First-principles data

According to optB88-vdW//r2SCAN+rVV10, the reaction MoO2Cl2 → MoO2Cl* + Cl* at a full inhibitor layer of butyltrihydroxysilane (bound by Si(nBu)(OH)3 → SiC4H11O3* + ½ H2; 5.2 per nm²) on bare Mo(110) (1.54 nm² cell) (remark: not checked against measurements; includes a rearrangement of the surface; the inhibitors move aside, over an unknown barrier; the reference layer relaxed to a lower form) has a reaction energy from the separated reactants to the adsorbed products of 0.64 eV. According to transition-state theory on optB88-vdW//r2SCAN+rVV10, the reaction [C4H9S]* + Hf(OtBu)4 → OtBu* + [C4H9S]Hf(OtBu)3 (Hf(OtBu)4 = tetrakis(tert-butoxo)hafnium) at a full inhibitor layer of butanethiol (bound by BuSH → C4H9S* + ½ H2; 6.1 per nm²), less one molecule per cell, on bare W(110) surface (1.48 nm² supercell, gas pressure 10 Pa) (remark: not checked against measurements; from a constrained structure, not a true saddle; the final products' energy is unknown; the reference layer relaxed to a lower form; with estimated vibrations) has a log₁₀ of the net reaction rate per surface site (s⁻¹) at 150 °C, side reactions ignored of -92.5, a log₁₀ of the net reaction rate per surface site (s⁻¹) at 250 °C, side reactions ignored of -76.2 and a log₁₀ of the net reaction rate per surface site (s⁻¹) at 350 °C, side reactions ignored of -65.1. According to transition-state theory on optB88-vdW//r2SCAN+rVV10, the reaction MoO2Br* + H2 → MoHOBr(OH)* on TiN(111) with a full layer of O in the places of the next N, and H on one O in three, carrying the product of O-H* + MoO2Br2 → O-MoO2Br* + HBr (0.93 nm² supercell, gas pressure 10 Pa) (remark: not checked against measurements; a higher saddle may lie on the way; other bonds change too; the product can fall back, so it assumes a further step that takes 1 s; the reference surface relaxed to a lower form) has a log₁₀ of the net reaction rate per surface site (s⁻¹) at 150 °C, side reactions ignored of -14.9, a log₁₀ of the net reaction rate per surface site (s⁻¹) at 250 °C, side reactions ignored of -14.1, a log₁₀ of the net reaction rate per surface site (s⁻¹) at 350 °C, side reactions ignored of -13.6 and a log₁₀ of the net reaction rate per surface site (s⁻¹) at 450 °C, side reactions ignored of -13.2. At the r2SCAN+rVV10 level, the reaction O-H* + HfCl4 → O-HfCl3* + HCl at a full inhibitor layer of 1,2,4-triazole (bound by triazole + OH* → C2H2N3* + H2O; 4.2 per nm²), less one molecule per cell, on amorphous HfO2 with 6.7 OH/nm² (1.19 nm² supercell) (remark: an unconfirmed saddle; one patch of a glass that a learned potential made) shows an atoms-in-molecules (AIM) charge of the reacting Hf atom at the transition state of 2.47 e and an atoms-in-molecules (AIM) charge of the reacting Cl atom at the transition state of -0.40 e. At the transition-state theory on optB88-vdW//r2SCAN+rVV10 level, the reaction O-H* + Ru(dmbd)(CO)3 → O-Ru(CO)3(dmbd·H)* (Ru(dmbd)(CO)3 = tricarbonyl(2,3-dimethylbutadiene)ruthenium) on hydroxylated wurtzite ZnO(0001), with 5.6 bridging OH per nm² (1.08 nm² cell, gas at 10 Pa) (remark: r2SCAN+rVV10 missed its lab check on sticking probabilities; a lower path may exist; a lower, reacted state exists; the polar slab has an unscreened field; with estimated vibrations) shows a log10 k_fwd (k_fwd in s⁻¹, adsorbed reactant) at 250 °C of -3.1. At the transition-state theory on r2SCAN+rVV10 level, bis(cyclopentadienyl)nickel adsorbed on a full inhibitor layer of aniline (bound by aniline → C6H6N* + ½ H2; 1.9 per nm²) on bare Ru(0001) surface (1.57 nm² supercell, gas pressure 10 Pa) (remark: not checked against measurements; with estimated vibrations) shows a log10(equilibrium coverage) of the molecularly adsorbed species at 250 °C, as a fraction of sites and with reactions neglected of -4.9. At the r2SCAN+rVV10 level, the reaction [C4H9S]* + MoCl5 → Cl* + [C4H9S]MoCl4 at a full inhibitor layer of butanethiol (bound by BuSH → C4H9S* + ½ H2; 5.6 per nm²), less one molecule per cell, on bare Cu(110) (1.08 nm² cell) (remark: not checked against measurements; from a constrained structure, not a true saddle; the top may be a constrained point on the way into the layer) shows a ΔE‡ relative to the separated reactants of -1.32 eV. At the ωB97M-V//r2SCAN+rVV10 level, the reaction O-H* + Hf(MeCp)2Me(OMe) → O-Hf(MeCp)2(OMe)* + CH4 (Hf(MeCp)2Me(OMe) = methoxo(methyl)bis(methylcyclopentadienyl)hafnium) on SiO2(101) (α-cristobalite, 4.9 single SiOH/nm²) (1.63 nm² supercell) (remark: not checked against measurements) shows a reaction energy from the separated reactants to the separated products of -2.48 eV.